Computed values

GeSi₄C₅ (P3m1) | PET-MAD-S 1.6 (machine-learned potential) (remark: without LO-TO splitting) | top optical phonon: 911 cm⁻¹
NbCoCu₄ (F4̄3m), on the lattice of NbIrCu4 | HSE06 hybrid DFT (remark: doubtful) | shear modulus (Hill average): 79.35 GPa | Young's modulus (Hill average): 205.5 GPa | elastic constant C11: 259.9 GPa | elastic constant C12: 120.4 GPa | elastic constant C44: 86.51 GPa | Poisson's ratio (Hill average): 0.295
B₂ClBr₅ (Pm), at 2 GPa | HSE06+D3 | longest distance from B to its first shell of neighbours: 1.890 Å | change in volume: -21.55 %
Si₄GeSn₃ (P3m1) | r2SCAN meta-GGA | volume: 25.7 Å³ per atom